Within r²SCAN, Fe_{Zr} in ZrS (P4/nmm, no. 129) (sublattice concentration 1/16) (remark: doubtful: the cells may differ in a second way, such as a distortion that only some of them made, so their differences needn't come from the stated change) is found to have an electronic DOS in a window of about ±0.4 eV centered on the Fermi energy of 0.480 states/eV per atom.
Within r²SCAN, neutral Vac_{Pt} (site 4 of 4) in Pt7HfCa2P3 (I-4m2, no. 119) (26 atoms per supercell) is found to have an electronic DOS in a window of about ±0.4 eV centered on the Fermi energy of 0.309 states/eV per atom.
A neutral C vacancy (site 1 of 5) in TiMo2Si2C5 (P3m1) (40-atom cell) was studied in HSE, where its electronic DOS in a window of about ±0.4 eV centered on the Fermi energy equals 0.332 states/eV per atom.
Fe2Mn3Ge3 (P6_3/mcm, no. 193) was studied in vdW-DF-cx, where its electronic DOS in a window of about ±0.4 eV centered on the Fermi energy equals 0.785 states/eV per atom, its spin polarization near EF equals -47.74 % and its largest on-site spin moment equals 3.048 μ_B.